- YNiGe3 (space group I4mm): DFT-r2SCAN heat of formation -0.5 eV per atom